Computed values

We ran DFT (PBEsol) on a K substitutional on Si in beta-Si3N4 (q = -3, K displaced from the lattice site on relaxation, similar to a vacancy–interstitial complex) (remark: its small supercell probably lowers the symmetry; rough, as a distortion around the defect is nearly unstable) and found that its stretching constant k(K–N) for the nearest N among atoms neighboring K or its starting site is 4.1 eV/Å², its K–N stretching force constant for the 2nd nearest N atom among the neighbors of K and of its initial site is 2.6 eV/Å², its longitudinal spring constant between potassium and its 3rd through 4th nearest nitrogen atoms among the neighbors of its relaxed and initial positions is 1.4 eV/Å² and its K–N stretching force constant for the 5th nearest N among the neighbors of K and of its initial site is -0.1 eV/Å².